{"compound": "Al(acac)(CH₃)₂(ads) on Ni(111)", "system": "acac: acetylacetonate", "method": "detailed balance with unit sticking on optB88-vdW//rev-vdW-DF2", "remark": "the same calculation in rev-vdW-DF2 missed its lab check on binding energies; some starts fell apart, so it may be short-lived", "log10 of the desorption rate constant in s⁻¹ (200 °C)": 5.6, "log10 of the desorption rate constant in s⁻¹ (300 °C)": 8.2, "log10 of the desorption rate constant in s⁻¹ (400 °C)": 9.9}